Computed values

compound, space group, case, functional, theoretical energy band gap [eV]
Ti2PdN(11-20) surface, R-3m, thickness t = 8.8 Å, HISS, 0.0